Computed values

one monolayer of Ge2SSe in the SnS structure type, oriented with Ge,S above and Ge,Se below, relaxed from a polar start / HSE06 on r2SCAN+rVV10 geometries (remark: not checked against measurements; another form is lower than the polar one) / in-plane 2D polarization: 520 pC/m / electrostatic potential step (vacuum above minus below): 0.013 V / effective charge of a metal atom over its polar displacement: 4.2 e